Simulation summary

diffusion of the pair of substitutional Pd and a vacancy on Ni sites along the Σ3 (111)[11̄0] symmetric tilt grain boundary in CsCl-type NiAl by RPBE (remark: not checked against measurements) => segregation energy relative to the same defect in bulk NiAl (negative = favourable) -0.39 eV